DFT results

HSE06 hybrid DFT run on AuCo4Lu (space group No. 216) finished: computed band gap = 0.00 eV
B3LYP run on CaRb2Cl4 (space group No. 139) finished: computed band gap = 6.47 eV
r2SCAN meta-GGA run on Al3Zn (space group No. 187) finished: computed band gap = 0.00 eV
HSE06 hybrid DFT run on GaCo3Sc2 (space group No. 166), +1% strain along [1-100], no Poisson relaxation finished: computed band gap = 0.00 eV
OFR2 run on InTi5 (space group No. 10) finished: computed band gap = 0.00 eV
GW (G0W0@HSE06) run on CdCu2SiSTe2Se (space group No. 8), +1.2% [100]/[010] shear strain finished: computed band gap = 1.29 eV
MVS run on CuBaF4 (space group No. 127) finished: computed band gap = 2.14 eV
r2SCAN+rVV10 run on Cd2MgS2Se (space group No. 119), biaxially strained by +2.4% in the (001) plane finished: computed band gap = 1.85 eV
HSE06 hybrid DFT run on GaNiTi2 (space group No. 123) finished: computed band gap = 0.00 eV
DFT (PBEsol) run on W2TiC2Si (space group Cm) finished: computed band gap = 0.00 eV
DSH run on Cd2SrRbKS4 (space group No. 8) finished: computed band gap = 3.67 eV
optPBE-vdW run on Pd3Mg2Ca (space group No. 123), at the lattice parameters of CaMg2Ag3 finished: computed band gap = 0.00 eV
DFT (PBEsol) run on SrPdSb (space group P-6m2), +2% uniaxial strain along [1-100] finished: computed band gap = 0.00 eV
B3PW91 run on TaLaSe4 (space group No. 36) finished: computed band gap = 0.97 eV
HSE06 hybrid DFT run on Li2ZrHf (space group No. 99) finished: computed band gap = 0.00 eV
M11-L run on nitrosyl fluoride (NOF) (space group No. 19), at p = 4.5 GPa (remark: doubtful: the cells may differ in a second way, such as a distortion that only some of them made, so their differences needn't come from the stated change) finished: computed band gap = 3.38 eV